DFT results

compound; symmetry; system; functional; a* − b*
Li2CuSn2; I41/amd; -; r²SCAN; 14
BaAg2Ge2; I4/mmm; -; r²SCAN; -1
Li2PdSn2; P-3m1; wavelength: 633, thickness: 10; PBEsol; 2
NaIrB; P4/nmm; -; r²SCAN; 10
SrOsO3; Pm-3m; -; r²SCAN; -46
CaPtB; P-6m2; -; r²SCAN; 4
Li2AuSn2; I41/amd; -; r²SCAN; 14
CuCoS4; P21/c; -; r²SCAN; 5
Nb4Mo11; I4/m; -; r²SCAN; 2
MgIrB; P6222; -; r²SCAN; -1